At the HSE06 on r2SCAN+rVV10 geometries level, Y-doped rocksalt AlN with 16.7% of the cation sites substituted (stress-free, one quasi-random Al40Y8N48 cell) (remark: the same calculation in r2SCAN+rVV10 missed its lab check) shows a total energy relative to the wurtzite structure of 263.8 meV per formula unit.

According to r2SCAN meta-GGA, one F atom replacing one O atom in amorphous In-Ga-Zn oxide (In:Ga:Zn atomic ratio 2:2:1) (at an O site originally bonded to Ga at 1.79 Å, In at 2.10 Å, In at 2.12 Å, Fermi level at the conduction band minimum, against ½F2 and ½O2) (remark: a learned potential made the glass; not checked against measurements; one site in one model) has an E^f (q = +1) of -0.78 eV.

According to r2SCAN meta-GGA, a substitutional Li impurity at the Ga site (Li_Ga) in α-gallium nitride (net spin 2 μB at charge 0 and 1 μB at charge -1) has a ΔQ in the one-dimensional configuration coordinate diagram (0/-1) of 0.89 amu^½ Å and a maximum displacement of any atom between the q = 0 and q = -1 geometries of 0.11 Å.

At the transition-state theory on r2SCAN+rVV10 level, the reaction HfCp2Cl2 → C10H9Cl2Hf* + H* (by C-H scission; HfCp2Cl2 = dichlorobis(cyclopentadienyl)hafnium) at a full inhibitor layer of butanethiol (bound by BuSH → C4H9* + S* + ½ H2; 2.7 per nm²) on clean (110) facet of W (1.48 nm² cell, gas at 10 Pa) (remark: not checked against measurements; assumes that the H is carried off; the inhibitors move aside, over an unknown barrier; with estimated vibrations) shows a lg(r_net / s⁻¹) per site, competing pathways excluded, T = 150 °C of -12.3, a lg(r_net / s⁻¹) per site, competing pathways excluded, T = 250 °C of -10.3 and a lg(r_net / s⁻¹) per site, competing pathways excluded, T = 350 °C of -9.0.

According to r2SCAN on r2SCAN+rVV10 geometries, a C atom (bonded to 2 H, N and C; one of 2 alike) of intact adsorbed SiH3(NEt2) on NiAl(110) (clean surface) (coverage 1.08 per nm²) has a ground-state Bader charge of C of 0.33 e.

According to r2SCAN meta-GGA, amorphous gallium zinc oxide (Ga:Zn = 5:1 in atomic ratio) with interstitial fluorine (at a site where it rests at charge -1 as a fluoride ion, with F bonded to Ga at 2.08 Å, Ga at 2.13 Å, Fermi level at the conduction band minimum, against ½F2) (remark: a learned potential made the glass; not checked against measurements; one site in one model) has an E^f (q = -1) of -3.89 eV.

At the transition-state theory on optB88-vdW//r2SCAN+rVV10 (no better than guessing on published processes) level, the initial uptake of bis(ethylcyclopentadienyl)ruthenium after the inhibitor bis(dimethylamino)dimethylsilane (100 Pa; a layer with a one-molecule gap in each cell wherever it stays, which leaves SiOCH with none) on TiN(111), with a full layer of O in the places of the next N, and H on one O in three versus methylated amorphous SiO2 (a model of SiOCH), with 2.8 Si-CH3 and 1.4 OH per nm² (precursor at 10 Pa) (remark: r2SCAN+rVV10 missed its lab check on sticking probabilities; first steps on ideal surfaces, not a film's selectivity; one patch of a glass that a learned potential made; the limits are for a further step that takes 1 s or no time; the slab may have a lower form; this approach missed its lab check on selectivity; uptake on SiOCH may be too high; uptake on oxidised TiN is rough) shows a lower bound on log₁₀(r_TiN,ox/r_SiOCH) for oxidized TiN at 150 °C of 2.2 and a log10(rox-TiN/r_SiOCH) upper bound (150 °C) of 18.1.

According to r2SCAN+rVV10, t-Hf0.5Zr0.5O2:Ga (P42/nmc) with 18.8% Ga on the cation sublattice and 4.69% charge-compensating V_O on the O sublattice (stress-free, one quasi-random Hf13Zr13Ga6O61 cell) (remark: the tetragonal cell is distorted, and is tetragonal only on average) has an ECN(O) of 3.1 and a mean bond length around O of 2.086 Å.

According to rev-vdW-DF2//r2SCAN+rVV10, the reaction H(g) + Cl* → HCl(g) (abstraction by a radical) at a surface C atom at a step's edge on otherwise hydrogen-covered (0001) face of 4H-SiC with bilayer steps (a neighbouring C bears H, 2.62 nm² cell) (remark: not checked against measurements) has a pre-reaction adsorption energy, negative when bound of -0.09 eV, an energy change on going from the separated reactants to the separated products of -1.39 eV, an energy of reaction from isolated reactants to adsorbed products, before any product desorbs of -1.55 eV and an E_des of the gaseous product of 0.16 eV.

At the optB88-vdW//rev-vdW-DF2 level, bond scission in adsorbed cyclo[CH2CH2CHCHCH] yielding CpH(ads) and H(ads) on CoAl(110) with a terminating layer of Al and Co (remark: not checked against measurements) shows a ΔEr (each adsorbed species calculated separately) of -0.61 eV.

At the transition-state theory on rev-vdW-DF2//r2SCAN+rVV10 level, the reaction MoOF4 → MoF4* + O* at a full inhibitor layer of butanethiol (bound by BuSH → C4H9S* + ½ H2; 5.9 per nm²), less one molecule per cell, on bare Mo(110) (1.54 nm² cell, gas at 10 Pa) (remark: not checked against measurements; from a constrained structure, not a true saddle; the adsorbed precursor is ionized, so this holds only at about one per cell; the inhibitors move aside, over an unknown barrier; the rate leaves out the wait in a deeper state, so may be far too fast; the top may be a constrained point on the way into the layer; with estimated vibrations) shows a lg(r_net / s⁻¹) per site, competing pathways excluded, T = 250 °C of 4.2, a lg(r_net / s⁻¹) per site, competing pathways excluded, T = 400 °C of 4.2 and a lg(r_net / s⁻¹) per site, competing pathways excluded, T = 550 °C of 3.6.

According to r2SCAN+rVV10, polar orthorhombic (Pca21) Hf0.5Zr0.5O2 with In on 6.25% of the cation sites and Ta on 6.25% of the cation sites (stress-free, one quasi-random Hf14Zr14In2Ta2O64 cell, lowest unconstrained path found for polarization reversal in 32 formula units) (remark: not checked against measurements) has a polarization reversal barrier of 50.7 meV per formula unit.

At the transition-state theory on r2SCAN+rVV10 level, the etch step *RuO3 + *O → RuO4(g) (the Ru is an adatom, and takes O from the terrace) on Ru(0001) whose terrace holds 1.0 O atoms per nm² (1.01 nm² cell) (remark: not checked against measurements; a higher saddle may lie on the way; the products lie above the transition state; the saddle may be that of another motion) shows a log10 of the rate coefficient for barrier crossing in s⁻¹ at 25 °C of -3.1, a log10 of the rate coefficient for barrier crossing in s⁻¹ at 250 °C of 3.9 and a log10 of the rate coefficient for barrier crossing in s⁻¹ at 600 °C of 7.7.

According to HSE06 hybrid DFT, a near-interface O vacancy in SiO2/4H-SiC(11-20) (0.6 Å into the amorphous SiO2 from interface 1, at a site bonded to 2 Si) (remark: one site in one model; this method missed its lab check) has an effective electron correlation energy, U_eff, of the defect in charge state +1 of 0.13 eV.

According to ωB97X-D3(BJ), gaseous GaMeF2⁻ (doublet, anion of: difluoro(methyl)gallium) has a Ga–C separation of 2.025 Å, a center–ligand internuclear distance R(Ga–F) of 1.846 Å, a C-Ga-F bond angle of 108 ° and a θ(F–Ga–F) of 104 °.

At the rev-vdW-DF2 level, substitutional Ag at the Ta site 1.2 Å below the Si-terminated TaSi2(10-12) surface (Ag relaxes off the site) (remark: this method missed its lab check on pure metals) shows a substitutional formation energy E_form (Ag supplied by solid silver, Ta removed to solid tantalum) of 1.76 eV and an impurity segregation energy, E(this site) − E(same site type 4.2 Å deep) of -1.89 eV.

At the LAK on r2SCAN geometries level, an O atom (bonded to 1 In and 3 Zn; 3.75 Å from the defect) at an O vacancy holding two H (charge 0; as two H on metals; the missing O was bonded to 3 In and 1 Zn; nearest metals Zn at 1.9 Å, In at 2.2 Å, In at 2.2 Å, In at 2.3 Å and Ga at 3.1 Å) in InGaZnO4 quenched into the amorphous state at 3 K ps⁻¹ (remark: such values missed their lab check; a learned potential made the glass) shows an oxygen-17 quadrupolar coupling C_Q of -2.03 MHz.

According to harmonic transition-state theory on RPBE//rev-vdW-DF2, the reaction Rh(CH2CHCH2)2* + H* → Rh(CH2CHCH2)* + CH3CHCH2* on Si-terminated MnP-type RhSi(011) (axes b < a < c) (remark: the saddle is only one stage's, and another may be higher; DFT didn't follow the whole path) has a log10 of the site-normalized forward rate constant in s⁻¹ at unit coverages, 200 °C of 7.0, a log10 of the site-normalized forward rate constant in s⁻¹ at unit coverages, 300 °C of 8.3, a log10 of the site-normalized forward rate constant in s⁻¹ at unit coverages, 400 °C of 9.2 and a log10 of the reverse rate coefficient in s⁻¹ per surface site at 300 °C, for unit coverages of the reacting species of 0.7.

At the LC-ωPBE-D3(BJ)/SMD//B3LYP-D4 level, Si-N bond breaking by acid hydrolysis (H3O⁺, aqueous) in the Si(OH)3-NHSi(CH3)3 cluster model of SiCN (3 further explicit waters, etchant at 1 mol/L, associative path) (remark: this method missed its lab check; the change with temperature is unreliable; ωB97M-V's Si-N barriers are far below those from measured etch rates) shows a log10 of the Eyring rate constant per bond (s⁻¹) at 80 °C and 1 M etchant of 4.9 and a log10 of the Eyring rate constant per bond (s⁻¹) at 160 °C and 1 M etchant of 4.4.

At the r2SCAN+rVV10 level, anatase TiO2 with 1 Ba for Ti and 2 interstitial H in 16 formula units (lowest arrangement found, stress-free, space group C2) (remark: not checked against measurements) shows a calculated Eg of 2.44 eV.

According to rev-vdW-DF2 on r2SCAN+rVV10 geometries, the reaction Si-N + NH3 → Si-NH2 + H-N of one molecule with one Si-N bond in amorphous hydrogenated silicon carbonitride (a-SiCN:H) containing 21 at.% hydrogen (Si46N32C26H28 model) (at one 1.86 Å bond picked as typical, with the attacked Si bonded to 2 N and 2 C, and the leaving N to 3 Si at angles of 117° and 128° to the bond) (remark: the same calculation in r2SCAN+rVV10 missed its lab check on reaction energies; the glass is a bond-switching model; other bonds change too; this glass's gap and easiest reactions may be those of defects; counted from a lower form of the glass) has an energy of the product minus that of the free molecule plus the empty glass of 1.30 eV.

According to HSE06-D3(BJ)//r2SCAN+rVV10, the reaction [C2H5S2]* + MoO2Cl2 → Cl* + [C2H5S2]MoO2Cl at a full inhibitor layer of 1,2-ethanedithiol (bound by ethanedithiol + OH* → C2H5S2* + H2O; 2.7 per nm²), less one molecule per cell, on amorphous Al2O3 with 7.2 OH per 100 Å² of surface (1.11 nm² cell) (remark: not checked against measurements; one patch of a glass that a learned potential made; the slab has a lower form) has a ΔE‡ relative to the separated reactants of -0.94 eV, an ETS − EIS, with the adsorbed state as initial state (IS) of 0.68 eV, an adsorbed-product state energy with respect to the isolated reactants of -1.58 eV and a ΔEr for non-interacting reactants going to non-interacting products of -0.25 eV.

At the ωB97M-V//r2SCAN+rVV10 level, GaMe3 adsorbed on β-Si3N4(0001) with 6.0 OH and 6.0 NH per nm² (coverage 0.67 per nm², intact) (remark: not checked against measurements; the surface is metastable, as it has a lower form) shows an adsorption energy E_ads (negative = exothermic) of -0.80 eV.

According to RPBE//rev-vdW-DF2, Al(Me-amd) adsorbed on Al-terminated θ-CuAl2(001) precovered with 8.2 N per nm² (1.46 nm² cell, Me-amd: N,N'-dimethylacetamidinate) (remark: the same calculation in rev-vdW-DF2 missed its lab check on clean surfaces; the surface itself rearranges; the search may have missed a lower arrangement of the layer; may include a further rebuilding of the surface; it binds differently on the clean surface) has a change in adsorption energy relative to the clean surface (positive = weaker binding) of -0.84 eV.

According to transition-state theory on ωB97M-V//r2SCAN+rVV10, bis(2,4-dimethylpentadienyl)ruthenium adsorbed on Si(100)-(2×1), with one H on each dimer atom (1.18 nm² cell, gas at 10 Pa) (remark: not checked against measurements; crowded by its periodic images) has a log10 θeq of the intact molecule at 250 °C, neglecting reactions of -7.3.

According to r2SCAN molecular dynamics, the recoil ejection of O from the surface of initially bare TiN(100), then modified (N replaced by 2 O: 8.4 per nm²) (kick along the outward normal to the O atom, which has 2 O-Ti bonds to the surface and is outermost, 0.71 nm² cell at 0 K, one trajectory after a recoil of 11.01 eV) has a spin moment inside the atomic spheres of the oxygen at 4.76 fs of 0.00 μB, a spin moment inside the atomic spheres of the oxygen at 10.06 fs of 0.00 μB, a spin moment inside the atomic spheres of the oxygen at 15.39 fs of 0.01 μB, a spin moment inside the atomic spheres of the oxygen at 23.5 fs of 0.95 μB, a spin moment inside the atomic spheres of the oxygen at 33.53 fs of 1.05 μB and a spin moment inside the atomic spheres of the oxygen at 43.43 fs of 1.15 μB.

According to CCSD(T)//ωB97X-D3(BJ), P⁻ formation from gaseous P(OH) by electron attachment with loss of neutral OH (remark: not checked against measurements) has a minimum energy thermochemically required for the reaction at 0 K of 2.95 eV.

According to r2SCAN+rVV10//rev-vdW-DF2, the reaction TiF4* + Al* → TiF3* + AlF* on Al-terminated γ-TiAl(110) (remark: the same calculation in rev-vdW-DF2 missed its lab check; the saddle is only one stage's, and another may be higher; DFT didn't follow the whole path; the slab's lower magnetic state isn't used) has an activation energy Ea (reference: reactants adsorbed separately) of 0.48 eV.

At the r2SCAN+rVV10 level, B-doped rocksalt AlN with 12.5% of the cation sites substituted (stress-free, one quasi-random Al42B6N48 cell) (remark: not checked against measurements) shows a lattice parameter a of 4.045 Å.

At the one-shot HSE06 on r2SCAN+rVV10 orbitals and geometries level, a vacuum-separated Hf0.5Zr0.5O2 (101) slab containing 6 cation planes and constructed from the tetragonal structure (space group P42/nmc) (indexed on a 3.6 × 3.6 × 5.2 Å cell, Hf and Zr in alternate planes, bare, doped with 1 Ti for Hf per 45 Å² cell, dopants in the outermost cation layer) (remark: the same calculation in r2SCAN+rVV10 missed its lab check; the doped film is only metastable) shows an E_segr relative to Ti in the middle of the slab (negative means segregation is preferred) of -0.153 eV per Ti.

At the DD-RSH-CAM level, Zr on Mo's site in 2H-MoSe2 (P63/mmc) (remark: less sure for a partly filled d or f shell) shows a (−1/−2) defect level above the top of the valence band of 0.68 eV and a (−1/−2) defect level below the bottom of the conduction band of 0.70 eV.

According to r2SCAN meta-GGA, a substitutional Ru impurity at the Zr site (Ru_Zr) in monoclinic zirconia (P21/c, monoclinic) (in its lowest form at each charge) (remark: not checked against measurements) has a (0/−1) defect level above the top of the valence band of 2.25 eV, a rate of change with pressure of ET − EV for the (0/-1) level of 16 meV/GPa and a pressure coefficient of the (0/-1) transition level relative to the conduction band, as depth below the CBM of -15 meV/GPa.